- cubic BP(100) on tetragonal BaHBr(001): r2SCAN+rVV10 with HSE06 band edges valence offset (film less substrate) -0.161 eV, conduction offset (film less substrate) -2.29 eV
- orthorhombic OsP₂(101) on cubic CsCl(100): r2SCAN+rVV10 with HSE06 band edges valence offset (film less substrate) 3.37 eV, conduction offset (film less substrate) -1.84 eV
- trigonal Pr₂O₃(0001) on cubic AgBr(100), lattice match 3: r2SCAN+rVV10 with HSE06 band edges (remark: 4f levels left out) valence offset (film less substrate) -0.891 eV, conduction offset (film less substrate) 2.36 eV
- Pn-3m Cu2O(110) on Fm-3m GeTe(110), fit 2: r2SCAN+rVV10 with HSE06 band edges valence offset (film less substrate) -1.11 eV, conduction offset (film less substrate) 0.558 eV
- cubic GaSb(110) on cubic MgSc₂S₄(110): r2SCAN+rVV10 with HSE06 band edges valence offset (film less substrate) 1.74 eV, conduction offset (film less substrate) -0.251 eV
- tetragonal Ba₂CaWO₆(101) on trigonal CaI₂(0001): r2SCAN+rVV10 with HSE06 band edges valence offset (film less substrate) 2.32 eV, conduction offset (film less substrate) 2.29 eV
- R-3c InBO3(10-11) on R-3c Ga2O3(01-12): r2SCAN+rVV10 with HSE06 band edges valence offset (film less substrate) 0.0101 eV, conduction offset (film less substrate) 0.135 eV
- cubic PbS(100) on monoclinic Ga₂O₃(100): r2SCAN+rVV10 with HSE06 band edges valence offset (film less substrate) 2.91 eV, conduction offset (film less substrate) -0.811 eV
- tetragonal MgF₂(110) on monoclinic Nb₂O₅(100): r2SCAN+rVV10 with HSE06 band edges valence offset (film less substrate) -2.08 eV, conduction offset (film less substrate) 3.45 eV
- tetragonal AuBr(001) on hexagonal Si₃N₄(10-10): r2SCAN+rVV10 with HSE06 band edges valence offset (film less substrate) 0.739 eV, conduction offset (film less substrate) -2.55 eV
- trigonal MgCl₂(0001) on rhombohedral GeSb₂Te₄(0001), lattice match 2: r2SCAN+rVV10 with HSE06 band edges valence offset (film less substrate) -4.39 eV, conduction offset (film less substrate) 2.38 eV
- trigonal SrZn₂As₂(10-11) on hexagonal ZnO(10-10): r2SCAN+rVV10 with HSE06 band edges valence offset (film less substrate) 2.47 eV, conduction offset (film less substrate) 1.03 eV
- rhombohedral NaErS₂(0001) on orthorhombic Ag₃PSe₄(010): r2SCAN+rVV10 with HSE06 band edges (remark: 4f levels left out) valence offset (film less substrate) 0.913 eV, conduction offset (film less substrate) 2.72 eV
- cubic SrZrO₃(110) on cubic Ge(110), lattice match 2: r2SCAN+rVV10 with HSE06 band edges valence offset (film less substrate) -4.05 eV, conduction offset (film less substrate) 0.124 eV
- cubic ZnAl₂S₄(111) on rhombohedral Bi₂Se₃(0001): r2SCAN+rVV10 with HSE06 band edges valence offset (film less substrate) 0.260 eV, conduction offset (film less substrate) 3.45 eV
- hexagonal CuAlO₂(10-10) on tetragonal Hg₂GeSe₄(001): r2SCAN+rVV10 with HSE06 band edges valence offset (film less substrate) -0.717 eV, conduction offset (film less substrate) 1.67 eV
- Pm-3m KTaO3(100) on I-42m Cu2CdSnS4(001): r2SCAN+rVV10 with HSE06 band edges valence offset (film less substrate) -2.28 eV, conduction offset (film less substrate) 0.0792 eV
- tetragonal Cu₂CdSiTe₄(001) on tetragonal BaTiO₃(100): r2SCAN+rVV10 with HSE06 band edges valence offset (film less substrate) 2.83 eV, conduction offset (film less substrate) 0.682 eV
- cubic Cu₃VS₄(110) on rhombohedral LaAlO₃(10-14): r2SCAN+rVV10 with HSE06 band edges valence offset (film less substrate) 2.08 eV, conduction offset (film less substrate) -1.17 eV
- hexagonal LaSeF(0001) on orthorhombic SrV₂O₆(100): r2SCAN+rVV10 with HSE06 band edges valence offset (film less substrate) 2.14 eV, conduction offset (film less substrate) 0.383 eV
- orthorhombic Sc₂Te₃(001) on trigonal SiO₂(10-11), lattice match 2: r2SCAN+rVV10 with HSE06 band edges valence offset (film less substrate) 4.06 eV, conduction offset (film less substrate) -3.48 eV
- trigonal La₂O₃(0001) on trigonal La₂O₂S(0001): r2SCAN+rVV10 with HSE06 band edges valence offset (film less substrate) -0.707 eV, conduction offset (film less substrate) 0.484 eV
- TiO₂(100) [P4₂/mnm] on orthorhombic AlTaO₄(010), lattice match 4: r2SCAN+rVV10 with HSE06 band edges valence offset (film less substrate) 0.136 eV, conduction offset (film less substrate) -1.47 eV
- Fdd2 Au2O3(010) on Fd-3m Si(110): r2SCAN+rVV10 with HSE06 band edges valence offset (film less substrate) -1.27 eV, conduction offset (film less substrate) 0.115 eV